Formula, Symmetry, System, Functional, Remark, Result
hexagonal TaNiP, P-6m2, on the lattice of HfNiP, PBEsol, -, density of states within about 0.2 eV of the Fermi energy 0.180 states/eV per atom; average Fermi velocity 3.449 10⁵ m/s; largest single-site spin moment (m_max) 0.000 μ_B; intraband plasma frequency ωp (isotropic average) 1.703 eV; intraband plasma frequency ωp (E ∥ c) 1.749 eV; direction-averaged ρλ 59.46 10⁻¹⁶ Ω m²
monoclinic KNaS2O5, P21/m, -, BLYP, -, me* 1.82 m_0
trigonal Pb3HgSe2Te2, P3m1, -, HSE06, -, calculated Eg (direct) 1.231 eV; orientationally averaged effective hole mass (harmonic average) 0.513 m_0
CsN3, R-3m, -, PBEsol, -, stiffness matrix element C33 28.99 GPa; stiffness matrix element C44 1.44 GPa
tetragonal Sc3CoIn2, P4/mmm, +1.2% biaxial strain in the (110) plane, PBEsol, doubtful, spin polarisation of the electronic states near the Fermi level -3.17 %
Ru4CuAl5, P-6m2, -, PBEsol, -, density of states within about 0.2 eV of the Fermi energy 0.498 states/eV per atom; G_VRH 99.91 GPa; Young's modulus (Voigt–Reuss–Hill average) 253.2 GPa; stiffness matrix element C11 291.5 GPa; stiffness matrix element C12 97.04 GPa; stiffness matrix element C13 132.9 GPa
AlSiSe, R-3m, on the lattice of AlSiS, DD-PBE0, -, calculated band gap 1.50 eV
tetragonal ordered In0.5Al1.5Ru, P4/mmm, -, OFR2, -, density of states within about 0.2 eV of the Fermi energy 0.252 states/eV per atom
cubic TaWCr2, Fm-3m, -, HSE06, -, calculated band gap 0.00 eV
rhombohedral Pb4SSe2Te, R3m, at 3 GPa, HSE06, -, average volume per atom 28.3 Å³/atom
cubic Li2RuIn, F-43m, -, BEEF-vdW, -, average volume per atom 15.9 Å³/atom
cubic Fe7Ni, Im-3m, -, WC, -, density of states within about 0.2 eV of the Fermi energy 1.038 states/eV per atom; spin polarisation of the electronic states near the Fermi level -16.09 %; largest single-site spin moment (m_max) 2.534 μ_B
cubic ScNi4Au, F-43m, +3.6% uniaxial strain along [111], PBEsol, without LO-TO splitting, maximum zone-center phonon frequency (no LO-TO splitting) 364 cm⁻¹
Mg2Zn3S3Te2, R3m, +1% uniaxial strain along [1-100], HSE06, without LO-TO splitting, maximum zone-center phonon frequency (no LO-TO splitting) 365 cm⁻¹
BaMgNF, P4/nmm, -, HSE06, -, calculated Eg (direct) 3.582 eV
tetragonal NaAcPb2Se4, I4/mmm, -, PBEsol, -, calculated Eg (direct) 0.751 eV